DFT results

Calculations on Zr$_6$AlAs$_2$ in No. 189 with GGA-PBEsol yield a bulk modulus of 127 GPa.